{"formula": "AgAuS", "sg": "Fddd", "case": "+1.2% biaxial strain in the (001) plane", "xc": "DFT (PBE)", "remark": "doubtful: the k-points may have missed a band edge, or a crossing of bands", "calculated E_g [eV]": 0.3}
{"formula": "Al3PAs2", "sg": "P3m1", "case": "at 4 GPa", "xc": "revPBE+D3", "calculated E_g [eV]": 1.4}
{"formula": "Ni4CuIn5", "sg": "P4/m", "xc": "DFT (PBEsol)", "calculated E_g [eV]": 0.0}
{"formula": "lithium iron(III) oxide (LiFeO2)", "sg": "R-3m", "xc": "DFT (PBEsol)", "calculated E_g [eV]": 0.0}
{"formula": "AgTe2Se", "sg": "I4/mmm", "case": "-4.5% uniaxial strain along [001]", "xc": "SCAN", "calculated E_g [eV]": 0.0}
{"formula": "LaTiTaNbO8", "sg": "P2", "xc": "HSE06 hybrid DFT", "calculated E_g [eV]": 2.1}
{"formula": "Al6P5As", "sg": "Pmm2", "xc": "HSE06@PBE", "calculated E_g [eV]": 2.1}
{"formula": "Y3AlO6", "sg": "Cm", "case": "at 4 GPa", "xc": "PBE0@PBE", "calculated E_g [eV]": 6.3}
{"formula": "V3Fe3Ga2C2", "sg": "P-4m2", "xc": "RPBE", "calculated E_g [eV]": 0.0}
{"formula": "ordered Ga0.75Al0.25N", "sg": "P3m1", "measured": "Ga0.75Al0.25N (alloy): optical gap = 4.2 eV (film, nanostructure, 10 K, approximate absorption edge, waveguide layer in GaN quantum dot heterostructure, photoluminescence excitation)", "xc": "PBE0@PBE", "calculated E_g [eV]": 4.1}
{"formula": "Ga6PN5", "sg": "P31m", "xc": "HSE06@PBE", "calculated E_g [eV]": 2.4}
{"formula": "Ba2AgO6I", "sg": "Fm-3m", "case": "at 9 GPa", "xc": "DFT (PBEsol)", "calculated E_g [eV]": 0.0}
{"formula": "K4PbCTe", "sg": "R3m", "xc": "HSEsol", "calculated E_g [eV]": 1.9}
{"formula": "LaMnO3", "sg": "R-3c", "case": "spins ferromagnetic", "measured": "LaMnO3 (orthorhombic perovskite, Pnma): optical gap = 1.1 eV (approximate)", "xc": "DFT (PBE)", "calculated E_g [eV]": 0.0}
{"formula": "Be2Zn2S3Se", "sg": "P3m1", "xc": "DFT-LDA", "calculated E_g [eV]": 2.0}
{"formula": "Sc3In3AlN7", "sg": "Cm", "xc": "r²SCAN+rVV10", "calculated E_g [eV]": 1.7}